Calculations on Sb_Sn in CaLaAuSn (F-43m) (1 out of 8) with r2SCAN+rVV10 yield a largest spin moment on one atom of 0.044 μB. Calculations on the (11-20) surface plane of LaScSe2 (R-3m) (7.9 Å slab) with HSE12s yield a work function of 2.67 eV. With DFT (r2SCAN), we obtain for the (010) surface of Pd2AsTe (P21/c) (6.4 Å film) a density of states within about 0.2 eV of the Fermi level of 0.566 states/eV per atom. Calculations on La2PdZnO6 (R-3) with hybrid DFT (HSE06) yield a theoretical widest gap near the Fermi level of 3.166 eV and a theoretical gap between filled and empty levels of 3.166 eV. With DFT-PBEsol, we obtain for Ca3Pt2In3 (P-62m) a volume of 23.8 Å³ per atom. Calculations on Ta5Nb4Pt (P4/mmm) with OFR2 (remark: doubtful: it includes the strain energy of another functional's geometry) yield an energy of formation of -0.14 eV per atom. Calculations on Pd2CuSn (P4/mmm) with DFT (r2SCAN) yield a density of states within about 0.4 eV of the Fermi level of 0.457 states/eV per atom. Calculations on In2Ga2PSb3 (Amm2) with DFT (r2SCAN) yield a volume of 29.6 Å³ per atom.